Simulation summary

We ran LDA on a two-dimensional (2D) nanosheet of alpha-GeSe (#62) (2-layer) and found that its electron effective mass is 0.17 m0.